In2NAs (R3m), +1% uniaxial strain along [0001] by DFT (PBEsol) -> density of states within about 0.2 eV of the Fermi level 0.159 states/eV per atom, energy relative to the unstrained cell 0.781 meV/atom, uniaxial stress, positive in tension 1.201 GPa
WPt (P4/mmm) by DFT (PBE) -> density of states within about 0.2 eV of the Fermi level 0.794 states/eV per atom, mean Fermi velocity 4.406 10⁵ m/s
PdNi (R-3m), -1.5% uniaxial strain along [11-20] by DFT (PBE) -> density of states within about 0.2 eV of the Fermi level 1.627 states/eV per atom, mean Fermi velocity 2.805 10⁵ m/s, spin polarisation near the Fermi level -77.28 %, largest spin moment on one atom 0.800 μB, energy relative to the unstrained cell 1.944 meV/atom, uniaxial stress, positive in tension -3.122 GPa
elpasolite Rb2KVF6 by WC -> density of states within about 0.2 eV of the Fermi level 0.754 states/eV per atom, spin polarisation near the Fermi level 100 %, largest spin moment on one atom 1.814 μB
ZnAg3 (Pm-3m) by DFT (PBE) -> density of states within about 0.2 eV of the Fermi level 0.278 states/eV per atom, mean Fermi velocity 11.72 10⁵ m/s, shear modulus (Hill average) 27.22 GPa, Young's modulus (Hill average) 74.20 GPa, elastic constant C11 109.4 GPa, elastic constant C12 80.82 GPa
Mn6IrNiN2 (P4/mmm), at 5 GPa by DFT (PBE) -> density of states within about 0.2 eV of the Fermi level 1.126 states/eV per atom
InGa (Aem2), -1.2% uniaxial strain along [001] by DFT (PBE) -> density of states within about 0.2 eV of the Fermi level 0.260 states/eV per atom, energy relative to the unstrained cell 0.336 meV/atom, uniaxial stress, positive in tension -0.378 GPa
V2MoRu (Fm-3m) by SCAN -> density of states within about 0.2 eV of the Fermi level 0.394 states/eV per atom